Simulation summary

Task: estimate the HSE06 result for MgTe (magnesium telluride) (P6$_{3}$/mmc) (under 4 GPa pressure).
Answer: calculated VBM–CBM gap 1.4 eV
Experimentally, MgTe (zincblende, F-43m) at ambient pressure has a band gap of 3.4 eV (direct, low temperature).

Q: What does HSE06 give for Mg6TiO8 (Fm-3m) (-1% uniaxial strain along [001])?
A: The calculated VBM–CBM gap is 5.5 eV.

Q: What does PBEsol give for LaSeF (P63/mmc) (+1% biaxial strain in the (0001) plane)?
A: The static relative permittivity is 20.

Q: What does PBEsol give for TiPt$_{2}$Se$_{5}$Te (P3m1)?
A: The DOS within ~0.2 eV of E$_{F}$ is 0.265 states/eV per atom.

Task: estimate the HSE06 result for Nb$_{2}$Co$_{2}$GaP (niobium cobalt gallium phosphide) (I$\bar{4}$2d).
Answer: calculated VBM–CBM gap 1.0 eV

Q: What does BEEF-vdW give for Cu3BS4 (I-42m)?
A: The ΔE$_{f}$ is -0.3 eV atom⁻¹.

Q: What does BEEF-vdW give for CaCoS$_{2}$O$_{8}$ (C2/m) (under uniaxial strain of +1% in the [100] direction)?
A: The maximum atom-resolved spin moment is 2.666 μB.

Q: What does PBEsol give for AgGe$_{2}$Te$_{3}$ (C2/c) (-2% (010) biaxial strain)?
A: The volume is 24 A^3/atom.

Task: estimate the rev-vdW-DF2 result for C$_{2}$INO (P$\bar{1}$).
Answer: calculated E$_{g}$ (direct) 1.704 eV

Q: What does LDA give for ZrTiVTe$_{6}$ (zirconium titanium vanadium telluride) (Cm) (remark: not the ground state)?
A: The DOS within ~0.2 eV of E$_{F}$ is 0.674 states/eV per atom, the electron spin polarization in an energy window around E$_{F}$ is 55.14 % and the maximum atom-resolved spin moment is 1.786 μB.

Task: estimate the r²SCAN result for InAlO$_{3}$ (indium aluminum oxide) (R3c) ((0001) biaxial strain, ε$_{∥}$ = -1.5%, ε$_{⊥}$ = 0).
Answer: static relative permittivity 12

Q: What does HSE06 give for ilmenite-type CdSnO$_{3}$ (under uniaxial strain of +2.4% in the [1$\bar{1}$00] direction)?
A: The calculated VBM–CBM gap is 2.7 eV.
Experiment gives unstrained CdSnO3 (ilmenite, R-3) a band gap of 3.07 eV.